amorphous SiO2 with 4.1 OH per nm², reaction [C2H3O2]* + HfCp(OMe)3 → OMe* + [C2H3O2]Hf(C5H5)(OMe)2 (HfCp(OMe)3 = (cyclopentadienyl)trimethoxohafnium) at a full inhibitor layer of acetic acid (bound by AcOH + OH* → C2H3O2* + H2O; 3.4 per nm²), less one molecule per cell,, 1.45 nm² cell, gas at 10 Pa by transition-state theory on HSE06-D3(BJ)//r2SCAN+rVV10 (remark: not checked against measurements; one patch of a glass that a learned potential made; the slab has a lower form; with estimated vibrations) => log10(k/s⁻¹) from the adsorbed state at 250 °C 2.3